Relaxed structures from a DFT study of interstitial O near the interface of nitrided SiO2 on Si(110)

They can include metastable forms and reference structures, such as a clean host or a free molecule. Learned potentials proposed many of the starting structures, and made any amorphous part.

A periodic cell (H4N8O69Si155, charge -2), relaxed in r2SCAN:
236
Lattice="10.8886 0 0 0 11.5491 0 -0.726 -0.4287 31.4864" pbc="T T T"
Si 1.373 7.798 0.588
Si 2.456 5.623 0.679
Si 8.084 5.524 0.93
Si 6.772 7.495 0.916
Si 2.915 9.533 0.89
Si 2.474 1.909 1.028
Si 1.022 3.749 0.999
Si 8.038 9.472 1.045
Si 6.602 11.329 1.026
Si 1.375 11.373 1.012
Si 7.737 1.799 1.174
Si 6.565 3.79 1.327
Si -0.029 7.643 2.644
Si 3.782 5.737 2.748
Si 9.42 1.791 2.827
Si 9.443 5.735 2.824
Si 5.339 7.529 2.814
Si 3.857 1.818 2.947
Si 10.69 3.768 2.949
Si 4.02 9.484 2.923
Si 9.444 9.527 2.908
Si -0.047 11.435 2.913
Si 5.255 11.447 2.926
Si 5.107 3.816 3.065
Si 8.015 1.825 4.741
Si 2.522 5.706 4.732
Si 8.032 5.692 4.741
Si 1.183 7.622 4.7
Si 1.209 3.755 4.814
Si 6.655 3.773 4.827
Si 6.653 7.578 4.767
Si 2.575 9.5 4.779
Si 8.017 9.504 4.787
Si 6.675 11.451 4.793
Si 2.546 1.819 4.868
Si 1.23 11.435 4.858
Si 3.914 5.664 6.649
Si 10.704 7.593 6.636
Si 9.354 1.819 6.684
Si 5.286 3.737 6.728
Si 10.711 3.736 6.703
Si 9.36 5.667 6.684
Si 5.281 7.574 6.675
Si 3.927 9.501 6.698
Si 9.339 9.508 6.727
Si 5.285 11.423 6.708
Si 10.7 11.423 6.724
Si 3.936 1.812 6.751
Si 2.536 1.782 8.641
Si 7.976 1.787 8.597
Si 1.184 3.715 8.611
Si 6.631 3.724 8.637
Si 2.533 5.638 8.558
Si 7.989 5.64 8.601
Si 1.176 7.569 8.569
Si 6.627 7.563 8.601
Si 2.531 9.486 8.59
Si 7.969 9.487 8.633
Si 1.177 11.413 8.634
Si 6.621 11.417 8.646
Si 9.331 1.77 10.518
Si -0.199 3.689 10.503
Si 5.232 3.697 10.513
Si 3.878 5.628 10.486
Si 9.339 5.625 10.53
Si -0.201 7.548 10.495
Si 5.23 7.546 10.487
Si 3.877 9.475 10.514
Si -0.207 11.391 10.53
Si 3.88 1.774 10.569
Si 9.327 9.474 10.553
Si 5.229 11.393 10.551
Si 7.937 1.738 12.409
Si 1.15 3.677 12.421
Si 6.595 3.675 12.415
Si 2.501 5.607 12.387
Si 7.941 5.607 12.429
Si 1.143 7.537 12.429
Si 6.588 7.537 12.4
Si 2.505 9.457 12.423
Si 1.143 -0.169 12.451
Si 6.58 -0.171 12.486
Si 2.506 1.739 12.48
Si 7.944 9.451 12.466
Si 9.263 1.711 14.341
Si -0.299 3.646 14.263
Si 5.193 3.637 14.288
Si 3.89 5.589 14.277
Si -0.241 7.521 14.347
Si 5.221 7.534 14.3
Si 3.879 9.467 14.329
Si -0.244 -0.192 14.351
Si 3.848 1.713 14.429
Si 9.286 5.594 14.365
Si 9.297 9.447 14.399
Si 5.252 -0.191 14.452
Si 1.066 3.66 16.13
Si 2.451 5.545 16.114
Si 6.546 3.62 16.177
Si 1.231 7.535 16.186
Si 6.646 7.562 16.166
Si 2.52 9.486 16.227
Si 1.048 -0.213 16.311
Si 2.373 1.737 16.288
Si 7.912 1.72 16.27
Si 7.866 5.569 16.264
Si 8.03 9.449 16.393
Si 6.572 11.317 16.453
Si 3.886 5.572 17.917
Si 5.205 7.48 17.945
Si 5.186 3.645 18.059
Si -0.219 3.726 18.053
Si 9.358 5.646 18.056
Si -0.062 7.44 18.096
Si 3.698 1.721 18.213
Si 9.278 1.815 18.172
Si 3.782 9.313 18.206
Si 5.049 -0.157 18.314
Si -0.296 -0.119 18.277
Si 9.438 9.333 18.348
O 6.281 3.942 19.304
O 0.88 3.959 19.289
H 8.423 1.86 19.394
O 3.166 5.777 19.393
O 6.022 7.319 19.375
O 2.707 8.848 19.392
O 0.67 0.209 19.58
O 9.001 5.88 19.69
N 0.595 7.032 19.719
O 8.587 9.004 19.741
O 5.592 0.366 19.85
N 3.115 1.373 19.898
Si 1.788 8.027 20.459
Si 1.598 1.032 20.604
Si 10.232 6.297 20.699
Si 4.58 1.244 20.813
Si 0.994 3.895 20.906
Si 5.95 3.999 20.891
Si 3.401 5.651 20.986
Si 5.908 7.094 20.959
O 4.92 2.795 21.145
O 0.834 2.325 21.255
N 5.152 5.523 21.296
Si 8.532 8.444 21.262
O 1.043 9.217 21.293
O 2.463 4.398 21.427
O 7.377 7.342 21.534
N -0.269 4.863 21.6
N 2.76 7.134 21.63
O 7.291 3.56 21.716
O 9.805 7.527 21.677
O 5.079 8.306 21.661
O 1.874 0.121 21.901
O 8.387 9.758 22.18
O 4.655 0.58 22.284
O 8.262 0.922 22.309
Si 1.651 10.183 22.428
Si 3.777 8.149 22.605
Si 7.787 2.426 22.79
O 3.078 9.572 22.87
Si 8.102 11.033 23.104
Si 9.974 4.541 23.177
O 9.135 3.135 23.391
Si 5.52 0.668 23.645
O 8.94 5.7 23.641
O 6.459 2.041 23.718
O 0.654 10.233 23.668
O 6.582 10.985 23.682
O 0.436 4.559 24.094
O 4.232 7.646 24.07
O 9.115 10.947 24.356
O 6.772 7.066 24.474
O 4.429 0.488 24.832
Si 8.121 6.273 24.919
Si -0.283 10.634 24.887
Si 5.337 7.289 25.186
Si 0.94 5.297 25.438
O 0.752 6.922 25.414
O 0.262 0.43 25.628
O 9.035 7.369 25.667
O 2.472 4.889 25.774
H 7.766 5.167 25.818
O 4.892 5.898 25.821
O -0.234 9.385 25.928
Si -0.4 7.795 26.194
Si 4.091 0.018 26.341
O 5.419 8.335 26.417
O -0.12 4.79 26.552
Si 3.867 4.989 26.623
O 2.82 10.578 26.64
O 4.698 3.607 26.762
O 5.42 10.881 26.926
Si -0.181 0.789 27.15
O 3.776 1.309 27.234
O 9.236 0.098 27.266
O -0.239 2.359 27.474
Si 5.831 9.44 27.515
O 7.448 9.522 27.617
O -0.342 7.498 27.78
Si 4.649 2.475 27.907
Si 0.027 3.904 27.883
O 3.599 5.578 28.111
Si 2.068 10.552 28.107
O 0.887 0.099 28.155
Si 8.452 10.627 28.247
O 1.53 4.06 28.419
O 6.059 1.963 28.482
O 1.544 9.082 28.487
O 9.966 4.57 29.012
Si 0.634 7.837 29.025
O 5.08 9.197 28.959
O 9.572 9.802 29.045
O 3.838 3.064 29.133
O 7.59 0.025 29.212
O 8.429 2.67 29.177
Si 2.401 5.22 29.16
O 1.598 6.594 29.296
O 3.154 10.949 29.261
Si 7.279 1.583 29.473
Si 4.175 9.98 30.093
Si 9.128 3.775 30.151
H 2.868 1.046 30.458
N -0.117 8.038 30.569
Si 9.738 9.408 30.603
Si 3.567 3.209 30.708
N 2.715 4.714 30.769
O 8.136 4.768 30.962
O 5.095 10.921 31.027
O 7.213 1.695 31.058
N 2.746 1.791 31.136
O 3.261 9.051 31.068
O 10.161 3.082 31.187
H 5.208 7.11 31.168
O 8.277 9.088 31.186
O -0.482 10.709 31.299
O 4.999 3.397 31.393

A periodic cell (H4N8O69Si155), relaxed in r2SCAN:
236
Lattice="10.8886 0 0 0 11.5491 0 -0.726 -0.4287 31.4864" pbc="T T T"
Si 1.341 7.75 0.559
Si 2.42 5.576 0.66
Si 8.038 5.474 0.913
Si 6.721 7.438 0.899
Si 2.88 9.49 0.866
Si 2.428 1.859 1
Si 0.982 3.704 0.973
Si 7.994 9.414 1.02
Si 1.331 11.321 0.994
Si 6.57 11.279 1.01
Si 7.707 1.748 1.163
Si 6.525 3.731 1.309
Si 10.823 7.59 2.627
Si 3.739 5.679 2.734
Si 9.385 1.734 2.816
Si 9.406 5.68 2.803
Si 5.293 7.475 2.803
Si 3.812 1.758 2.923
Si 10.654 3.713 2.931
Si 3.975 9.429 2.906
Si 9.402 9.467 2.886
Si 5.214 11.389 2.911
Si 10.801 11.377 2.902
Si 5.061 3.757 3.048
Si 7.983 1.774 4.73
Si 8.003 5.649 4.729
Si 2.488 5.657 4.724
Si 6.616 7.53 4.749
Si 1.143 7.568 4.686
Si 1.175 3.701 4.796
Si 6.622 3.724 4.801
Si 2.538 9.448 4.77
Si 7.984 9.458 4.773
Si 1.191 11.38 4.846
Si 6.638 11.401 4.775
Si 2.511 1.766 4.852
Si 3.889 5.632 6.635
Si 10.679 7.563 6.635
Si 3.916 1.78 6.728
Si 9.328 1.783 6.671
Si 5.269 3.715 6.716
Si 10.691 3.705 6.695
Si 9.336 5.63 6.672
Si 5.259 7.547 6.67
Si 3.903 9.469 6.684
Si 9.313 9.473 6.712
Si 5.265 11.395 6.698
Si 10.676 11.393 6.719
Si 2.535 1.778 8.635
Si 7.968 1.779 8.598
Si 1.174 3.703 8.598
Si 6.618 3.71 8.626
Si 2.526 5.633 8.56
Si 7.979 5.633 8.604
Si 6.611 7.549 8.595
Si 1.162 7.556 8.563
Si 2.525 9.479 8.592
Si 7.962 9.477 8.634
Si 1.167 11.404 8.621
Si 6.609 11.402 8.633
Si 9.338 1.778 10.512
Si -0.189 3.703 10.509
Si 5.241 3.71 10.523
Si 3.878 5.633 10.487
Si 9.341 5.632 10.528
Si -0.192 7.561 10.506
Si 5.238 7.558 10.5
Si 3.879 9.48 10.515
Si 9.333 9.482 10.549
Si -0.193 11.404 10.537
Si 3.888 1.78 10.562
Si 5.241 11.402 10.558
Si 7.961 1.772 12.422
Si 1.166 3.7 12.425
Si 6.612 3.701 12.423
Si 2.518 5.638 12.404
Si 7.96 5.641 12.445
Si 1.159 7.564 12.438
Si 6.606 7.567 12.408
Si 2.526 9.489 12.438
Si 1.165 -0.142 12.454
Si 6.605 -0.143 12.487
Si 2.531 1.771 12.489
Si 7.97 9.485 12.477
Si -0.269 3.695 14.281
Si 5.224 3.688 14.309
Si 3.918 5.636 14.289
Si 5.255 7.584 14.32
Si 3.914 9.517 14.338
Si -0.206 -0.143 14.363
Si 3.88 1.756 14.434
Si 9.294 1.754 14.35
Si 9.313 5.641 14.378
Si -0.206 7.568 14.37
Si 9.333 9.495 14.407
Si 5.293 -0.14 14.46
Si 1.105 3.714 16.141
Si 2.49 5.601 16.13
Si 6.58 3.672 16.196
Si 1.274 7.59 16.2
Si 6.686 7.618 16.182
Si 2.561 9.542 16.241
Si 1.087 -0.161 16.323
Si 2.411 1.792 16.303
Si 7.949 1.776 16.288
Si 7.901 5.623 16.279
Si 8.072 9.502 16.406
Si 6.615 -0.181 16.462
Si 3.929 5.616 17.932
Si 5.243 7.529 17.966
Si 5.222 3.688 18.082
Si -0.179 3.774 18.067
Si 9.399 5.693 18.065
Si -0.022 7.486 18.112
Si 3.731 1.763 18.233
Si 9.317 1.864 18.188
Si 3.819 9.357 18.221
Si -0.264 -0.076 18.296
Si 5.085 -0.11 18.331
Si 9.474 9.373 18.365
O 0.92 4 19.292
O 6.317 3.982 19.317
H 8.456 1.922 19.403
O 3.197 5.814 19.394
O 6.053 7.363 19.389
O 2.732 8.887 19.383
O 0.709 0.245 19.583
O 9.035 5.926 19.687
N 0.628 7.071 19.722
O 8.616 9.033 19.74
O 5.632 0.417 19.852
N 3.147 1.401 19.901
Si 1.819 8.069 20.467
Si 1.63 1.066 20.619
Si 10.264 6.332 20.711
Si 4.611 1.281 20.828
Si 1.023 3.932 20.916
Si 5.977 4.034 20.91
Si 3.429 5.688 20.994
Si 5.937 7.13 20.978
O 4.933 2.837 21.138
O 0.862 2.36 21.252
N 5.178 5.56 21.299
Si 8.559 8.477 21.27
O 1.075 9.262 21.288
O 2.493 4.435 21.428
O 7.412 7.366 21.535
N -0.248 4.892 21.597
N 2.789 7.173 21.624
O 7.308 3.579 21.731
O 9.84 7.568 21.678
O 5.108 8.34 21.677
O 1.906 0.154 21.911
O 8.403 9.793 22.17
O 4.68 0.608 22.286
O 8.275 0.943 22.321
Si 1.677 10.216 22.441
Si 3.8 8.178 22.617
Si 7.801 2.444 22.809
O 3.103 9.601 22.882
Si 8.115 11.053 23.115
Si 9.988 4.558 23.178
O 9.154 3.152 23.395
O 8.954 5.72 23.629
Si 5.535 0.681 23.659
O 6.47 2.057 23.732
O 0.669 10.256 23.669
O 6.595 10.998 23.688
O 0.454 4.564 24.084
O 4.234 7.637 24.07
O 9.126 10.946 24.364
O 6.771 7.058 24.474
O 4.432 0.478 24.83
Si 8.13 6.278 24.914
Si -0.272 10.636 24.894
Si 5.336 7.273 25.187
Si 0.946 5.288 25.44
O 0.762 6.913 25.412
O 0.262 0.432 25.642
O 9.04 7.381 25.656
O 2.471 4.871 25.788
H 7.789 5.164 25.808
O 4.892 5.884 25.824
O -0.212 9.381 25.929
Si -0.391 7.79 26.183
Si 4.071 0.003 26.334
O 5.399 8.323 26.415
O -0.13 4.778 26.54
Si 3.87 4.974 26.628
O 2.798 10.562 26.634
O 4.704 3.593 26.773
O 5.393 10.869 26.94
Si -0.196 0.781 27.159
O 3.742 1.297 27.218
O 9.224 0.083 27.27
O -0.263 2.349 27.491
Si 5.811 9.424 27.511
O 7.428 9.506 27.609
O -0.334 7.472 27.769
Si 4.622 2.45 27.9
Si 0.003 3.898 27.875
O 3.596 5.558 28.12
Si 2.047 10.54 28.099
O 0.866 0.085 28.168
Si 8.435 10.605 28.235
O 1.5 4.061 28.425
O 6.012 1.916 28.508
O 1.532 9.071 28.503
O 9.933 4.557 29.006
Si 0.63 7.815 29.016
O 5.063 9.17 28.959
O 9.546 9.764 29.036
O 3.793 3.034 29.12
O 7.581 -0.007 29.221
O 8.385 2.65 29.166
Si 2.391 5.204 29.157
O 1.605 6.587 29.326
O 3.135 10.933 29.259
Si 7.252 1.547 29.47
Si 9.091 3.751 30.129
Si 4.149 9.953 30.077
H 2.828 1 30.436
N -0.145 7.998 30.559
Si 9.695 9.355 30.585
Si 3.526 3.163 30.69
N 2.689 4.675 30.771
O 8.097 4.735 30.958
O 5.064 10.892 31.025
N 2.706 1.742 31.12
O 7.206 1.659 31.063
O 3.238 9.025 31.067
O 10.114 3.051 31.176
H 5.152 7.047 31.158
O 8.238 9.014 31.172
O -0.548 10.654 31.313
O 4.959 3.33 31.385

A periodic cell (H4N8O69Si155, charge +1, net moment 1 μB), relaxed in r2SCAN:
236
Lattice="10.8886 0 0 0 11.5491 0 -0.726 -0.4287 31.4864" pbc="T T T"
Si 1.342 7.746 0.548
Si 2.42 5.57 0.65
Si 8.037 5.469 0.903
Si 6.717 7.434 0.893
Si 2.883 9.484 0.857
Si 2.424 1.854 0.99
Si 0.979 3.701 0.964
Si 7.992 9.407 1.011
Si 1.328 11.314 0.989
Si 6.571 11.277 1.002
Si 7.71 1.743 1.154
Si 6.524 3.725 1.304
Si 10.824 7.586 2.617
Si 3.738 5.675 2.726
Si 9.383 1.732 2.812
Si 9.404 5.678 2.795
Si 5.292 7.469 2.796
Si 3.81 1.755 2.914
Si 10.655 3.708 2.925
Si 3.973 9.427 2.902
Si 9.4 9.465 2.88
Si 5.215 11.384 2.905
Si 10.801 11.372 2.899
Si 5.062 3.751 3.046
Si 7.984 1.769 4.727
Si 8.003 5.643 4.719
Si 2.489 5.65 4.716
Si 6.615 7.529 4.742
Si 1.141 7.567 4.676
Si 2.512 1.76 4.846
Si 1.172 3.7 4.79
Si 6.621 3.722 4.799
Si 2.538 9.443 4.763
Si 7.984 9.454 4.766
Si 1.189 11.379 4.843
Si 6.636 11.4 4.771
Si 3.886 5.633 6.63
Si 10.681 7.556 6.627
Si 3.913 1.781 6.724
Si 9.327 1.781 6.668
Si 5.269 3.711 6.714
Si 10.691 3.7 6.691
Si 9.333 5.63 6.666
Si 5.26 7.542 6.663
Si 3.9 9.469 6.679
Si 9.312 9.473 6.707
Si 5.265 11.39 6.694
Si 10.678 11.387 6.718
Si 2.536 1.773 8.633
Si 7.97 1.775 8.597
Si 1.171 3.704 8.595
Si 6.614 3.712 8.624
Si 2.526 5.629 8.557
Si 7.979 5.628 8.6
Si 1.159 7.558 8.56
Si 6.608 7.551 8.592
Si 2.527 9.473 8.589
Si 7.964 9.472 8.63
Si 1.165 11.404 8.621
Si 6.606 11.403 8.631
Si 9.335 1.781 10.513
Si -0.188 3.7 10.508
Si 5.242 3.707 10.524
Si 3.875 5.636 10.485
Si 9.337 5.635 10.527
Si -0.191 7.557 10.505
Si 5.24 7.553 10.499
Si 3.877 9.482 10.515
Si 9.33 9.485 10.55
Si -0.192 11.401 10.538
Si 3.886 1.782 10.562
Si 5.243 11.397 10.558
Si 7.963 1.77 12.425
Si 1.163 3.704 12.425
Si 6.609 3.704 12.426
Si 2.519 5.636 12.405
Si 7.962 5.638 12.447
Si 1.157 7.568 12.44
Si 6.605 7.569 12.411
Si 2.527 9.486 12.44
Si 1.163 -0.138 12.458
Si 6.603 -0.139 12.49
Si 2.531 1.77 12.491
Si 7.972 9.482 12.479
Si -0.266 3.693 14.286
Si 5.224 3.686 14.315
Si 3.916 5.641 14.293
Si 5.257 7.583 14.325
Si 3.914 9.522 14.341
Si -0.204 -0.144 14.367
Si 3.877 1.761 14.438
Si 9.292 1.759 14.355
Si 9.312 5.646 14.384
Si -0.203 7.566 14.375
Si 9.332 9.5 14.412
Si 5.294 -0.14 14.464
Si 1.103 3.718 16.148
Si 2.492 5.598 16.136
Si 6.579 3.676 16.201
Si 1.274 7.595 16.207
Si 6.685 7.623 16.188
Si 2.563 9.543 16.243
Si 1.083 -0.157 16.329
Si 2.413 1.789 16.311
Si 7.953 1.776 16.296
Si 7.903 5.622 16.285
Si 8.076 9.502 16.412
Si 6.612 -0.175 16.466
Si 3.927 5.62 17.941
Si 5.247 7.532 17.975
Si 5.231 3.692 18.092
Si -0.176 3.773 18.078
Si 9.398 5.697 18.074
Si -0.016 7.485 18.122
Si 3.726 1.773 18.244
Si 9.316 1.866 18.199
Si 3.815 9.363 18.227
Si -0.262 -0.075 18.307
Si 5.09 -0.107 18.339
Si 9.474 9.374 18.375
O 0.922 4.007 19.297
O 6.322 3.992 19.321
H 8.451 1.919 19.412
O 3.199 5.809 19.4
O 6.051 7.374 19.396
O 2.732 8.882 19.381
O 0.715 0.249 19.585
O 9.038 5.925 19.692
N 0.629 7.074 19.728
O 8.618 9.029 19.743
O 5.637 0.429 19.849
N 3.151 1.4 19.903
Si 1.821 8.072 20.477
Si 1.633 1.067 20.628
Si 10.265 6.333 20.722
Si 4.616 1.287 20.834
Si 1.024 3.937 20.925
Si 5.982 4.04 20.919
Si 3.432 5.691 21.004
Si 5.938 7.136 20.99
O 4.932 2.845 21.133
O 0.865 2.363 21.251
N 5.181 5.565 21.303
Si 8.561 8.481 21.28
O 1.08 9.271 21.288
O 2.495 4.437 21.434
O 7.416 7.368 21.538
N -0.248 4.893 21.602
N 2.792 7.177 21.628
O 7.311 3.578 21.735
O 9.844 7.573 21.683
O 5.108 8.346 21.684
O 1.913 0.156 21.915
O 8.403 9.8 22.17
O 4.687 0.61 22.286
O 8.277 0.945 22.328
Si 1.678 10.22 22.449
Si 3.802 8.182 22.628
Si 7.802 2.444 22.819
O 3.101 9.603 22.89
Si 8.116 11.056 23.123
Si 9.989 4.559 23.187
O 9.155 3.154 23.4
O 8.956 5.724 23.631
Si 5.535 0.683 23.666
O 6.469 2.059 23.736
O 0.662 10.261 23.668
O 6.594 10.999 23.692
O 0.46 4.564 24.083
O 4.234 7.634 24.075
O 9.123 10.942 24.372
O 6.775 7.062 24.471
O 4.425 0.478 24.828
Si 8.132 6.282 24.916
Si -0.272 10.638 24.9
Si 5.341 7.27 25.189
Si 0.952 5.291 25.439
O 0.765 6.915 25.406
O 0.262 0.435 25.643
O 9.043 7.387 25.654
O 2.477 4.874 25.787
H 7.79 5.17 25.811
O 4.902 5.877 25.821
O -0.205 9.383 25.933
Si -0.386 7.79 26.18
Si 4.067 0 26.331
O 5.401 8.318 26.418
O -0.126 4.781 26.538
Si 3.877 4.972 26.625
O 2.793 10.56 26.632
O 4.706 3.589 26.769
O 5.389 10.867 26.935
Si -0.197 0.785 27.16
O 3.739 1.294 27.216
O 9.222 0.088 27.271
O -0.262 2.352 27.494
Si 5.812 9.424 27.507
O 7.428 9.509 27.606
O -0.326 7.465 27.765
Si 4.622 2.445 27.895
Si 0.005 3.901 27.872
O 3.603 5.557 28.118
Si 2.044 10.541 28.097
O 0.864 0.087 28.17
Si 8.436 10.606 28.233
O 1.501 4.065 28.426
O 6.009 1.909 28.506
O 1.531 9.074 28.507
O 9.936 4.559 29.006
Si 0.635 7.813 29.011
O 5.065 9.172 28.958
O 9.547 9.761 29.031
O 3.794 3.031 29.115
O 7.585 -0.01 29.228
O 8.382 2.65 29.16
Si 2.396 5.207 29.152
O 1.616 6.592 29.333
O 3.132 10.935 29.259
Si 7.252 1.545 29.464
Si 9.089 3.751 30.12
Si 4.149 9.955 30.07
H 2.808 1 30.419
N -0.146 7.992 30.555
Si 9.692 9.349 30.577
Si 3.522 3.157 30.682
N 2.693 4.673 30.769
O 8.095 4.735 30.953
O 5.063 10.892 31.023
N 2.696 1.737 31.11
O 7.208 1.666 31.06
O 3.243 9.025 31.066
O 10.106 3.05 31.175
H 5.143 7.039 31.154
O 8.236 9.004 31.167
O -0.555 10.644 31.318
O 4.951 3.318 31.389

A periodic cell (H4N8O69Si155, charge -2), relaxed in r2SCAN:
236
Lattice="10.8886 0 0 0 11.5491 0 -0.726 -0.4287 31.4864" pbc="T T T"
Si 1.336 7.766 0.567
Si 2.464 5.615 0.693
Si 7.779 1.773 0.819
Si 6.691 7.507 0.93
Si 2.858 9.511 0.892
Si 1.022 3.78 1.024
Si 8.021 5.561 0.956
Si 7.971 9.479 1.022
Si 1.323 11.345 1.029
Si 6.552 11.364 0.955
Si 2.416 1.888 1.055
Si 6.577 3.722 1.147
Si 10.806 7.621 2.628
Si 9.334 1.767 2.68
Si 3.796 5.687 2.734
Si 9.387 5.715 2.844
Si 5.293 7.517 2.838
Si 10.622 3.732 2.927
Si 3.98 9.469 2.915
Si 9.382 9.502 2.892
Si 5.231 11.427 2.893
Si 10.768 11.422 2.902
Si 3.817 1.783 2.952
Si 5.134 3.746 2.951
Si 7.99 1.798 4.659
Si 2.496 5.664 4.702
Si 1.151 7.588 4.67
Si 1.156 3.72 4.792
Si 6.624 3.739 4.766
Si 7.994 5.674 4.757
Si 6.617 7.562 4.775
Si 2.529 9.487 4.764
Si 7.983 9.489 4.787
Si 1.173 11.42 4.843
Si 6.636 11.432 4.768
Si 2.509 1.796 4.872
Si 9.323 1.805 6.629
Si 3.88 5.649 6.629
Si 10.688 7.58 6.629
Si 3.909 1.803 6.744
Si 5.267 3.734 6.69
Si 10.688 3.726 6.7
Si 9.334 5.652 6.689
Si 5.245 7.572 6.681
Si 3.89 9.499 6.682
Si 9.318 9.493 6.718
Si 5.263 11.421 6.694
Si 10.674 11.419 6.724
Si 7.966 1.799 8.571
Si 1.167 3.721 8.607
Si 6.611 3.729 8.61
Si 2.524 5.649 8.562
Si 7.973 5.653 8.615
Si 1.16 7.574 8.565
Si 6.6 7.568 8.608
Si 2.521 9.501 8.594
Si 7.961 9.493 8.639
Si 1.16 11.425 8.629
Si 6.605 11.42 8.63
Si 2.531 1.798 8.651
Si -0.2 -0.129 10.543
Si 9.329 1.795 10.5
Si -0.195 3.72 10.52
Si 5.239 3.726 10.517
Si 3.872 5.648 10.493
Si 9.332 5.649 10.541
Si -0.195 7.575 10.51
Si 5.233 7.573 10.518
Si 3.874 9.497 10.517
Si 5.24 -0.131 10.561
Si 3.883 1.796 10.575
Si 9.325 9.496 10.559
Si 7.956 1.787 12.415
Si 1.156 3.713 12.441
Si 6.604 3.714 12.422
Si 2.514 5.65 12.415
Si 1.151 7.576 12.446
Si 6.596 7.579 12.435
Si 2.522 9.5 12.439
Si 1.157 -0.131 12.464
Si 6.599 -0.13 12.493
Si 2.524 1.784 12.502
Si 7.954 5.655 12.46
Si 7.965 9.495 12.49
Si 9.289 1.764 14.347
Si -0.274 3.709 14.305
Si 5.218 3.696 14.313
Si 3.911 5.645 14.304
Si 3.906 9.525 14.34
Si -0.217 -0.135 14.371
Si 3.872 1.765 14.446
Si 9.301 5.653 14.396
Si -0.21 7.575 14.382
Si 5.252 7.591 14.355
Si 9.321 9.499 14.425
Si 5.285 -0.133 14.466
Si 1.104 3.728 16.165
Si 6.581 3.671 16.195
Si 2.5 5.612 16.157
Si 1.265 7.595 16.213
Si 6.658 7.615 16.244
Si 2.543 9.556 16.229
Si 1.073 -0.149 16.33
Si 2.403 1.802 16.314
Si 7.939 1.771 16.28
Si 7.895 5.625 16.301
Si 8.059 9.499 16.426
Si 6.599 -0.183 16.471
Si 3.926 5.603 17.985
Si 5.201 7.55 18.041
Si 5.237 3.692 18.088
Si -0.178 3.759 18.102
Si 9.403 5.683 18.085
Si -0.024 7.483 18.134
Si 3.722 1.778 18.244
Si 9.305 1.858 18.18
Si 3.767 9.371 18.225
Si -0.275 -0.078 18.316
Si 5.054 -0.11 18.337
Si 9.473 9.365 18.386
O 0.903 3.932 19.332
O 6.345 3.982 19.297
O 2.63 8.921 19.314
H 8.422 1.917 19.38
O 3.165 5.669 19.412
O 5.965 7.482 19.474
O 0.694 0.276 19.583
O 9.036 5.9 19.694
N 0.614 7.061 19.713
O 8.609 9.014 19.738
O 5.618 0.415 19.843
N 3.137 1.403 19.892
Si 1.838 8.052 20.501
Si 1.64 1.034 20.654
Si 10.274 6.315 20.725
Si 4.604 1.298 20.822
Si 5.982 4.069 20.903
Si 1.043 3.908 20.97
O 4.947 2.849 21.083
Si 3.401 5.721 21.057
Si 5.854 7.186 21.083
O 1.018 9.256 21.247
O 0.891 2.327 21.311
N 5.179 5.564 21.267
Si 8.543 8.464 21.285
O 2.502 4.407 21.473
O 7.383 7.383 21.534
N -0.247 4.873 21.612
N 2.793 7.194 21.571
O 7.313 3.57 21.711
O 9.82 7.545 21.678
O 5.053 8.36 21.817
O 1.96 0.061 21.879
O 8.447 9.809 22.152
O 4.635 0.64 22.278
O 8.306 0.946 22.323
Si 1.611 10.143 22.457
Si 7.8 2.443 22.804
Si 3.969 8.205 23.082
O 2.889 9.448 23.074
Si 8.096 11.05 23.103
Si 9.992 4.556 23.206
O 9.149 3.148 23.403
Si 5.516 0.675 23.639
O 0.482 10.363 23.572
O 6.566 11.007 23.594
O 6.461 2.052 23.708
O 8.97 5.713 23.662
O 4.028 6.756 23.86
O 0.476 4.531 24.093
O 4.861 8.81 24.402
O 9.004 10.917 24.431
O 6.711 6.92 24.459
O 4.436 0.485 24.827
Si 8.065 6.233 24.933
Si -0.367 10.618 24.885
Si 5.196 7.306 25.074
Si 0.981 5.243 25.454
O 0.762 6.866 25.454
O 0.133 0.408 25.678
O 9.006 7.341 25.674
H 7.839 5.093 25.835
O 2.463 4.764 25.888
O 4.908 5.869 25.918
O -0.224 9.341 25.887
Si -0.423 7.748 26.168
Si 4.099 -0.098 26.294
O -0.142 4.736 26.527
O 2.74 10.578 26.626
Si 3.916 4.937 26.662
O 5.538 8.007 26.652
O 4.765 3.55 26.903
O 5.366 10.681 26.879
Si -0.303 0.763 27.192
O 3.871 1.189 27.236
O 9.104 0.111 27.375
O -0.385 2.329 27.547
Si 5.788 9.267 27.539
O -0.355 7.473 27.777
O 7.377 9.522 27.811
Si -0.107 3.886 27.872
Si 4.63 2.372 27.983
Si 2.001 10.56 28.082
O 0.798 0.084 28.175
O 3.545 5.466 28.176
Si 8.371 10.631 28.377
O 1.508 9.084 28.51
O 1.328 4.063 28.562
O 5.935 1.838 28.807
O 9.711 4.53 28.914
Si 0.615 7.825 29.007
O 4.998 9.156 29.017
O 3.623 2.908 29.106
O 9.561 9.793 29.08
Si 2.318 5.189 29.169
O 3.058 10.952 29.279
O 1.584 6.601 29.362
O 7.628 -0.015 29.504
O 8.218 2.628 29.621
Si 7.123 1.475 29.864
Si 4.08 9.961 30.067
Si 9.063 3.853 30.217
H 2.849 1.003 30.531
N -0.141 8.009 30.578
Si 9.704 9.365 30.612
Si 3.497 3.164 30.67
N 2.666 4.67 30.791
O 8.175 4.928 31.05
O 4.967 10.923 31.031
O 3.187 9.038 31.09
N 2.758 1.74 31.229
O -0.684 3.237 31.188
O 4.988 3.403 31.243
H 5.111 7.083 31.198
O 8.255 9.004 31.214
O -0.555 10.665 31.36
